When orthorhombic V6MnCo (space group Amm2) is calculated with DFT-HSE06, the density of states within about 0.4 eV of the Fermi energy is 0.654 states/eV per atom.
When Ba2I3Br (space group P-3m1) is calculated with DFT (LDA) (remark: doubtful), the electron effective mass m* is 0.43 m₀.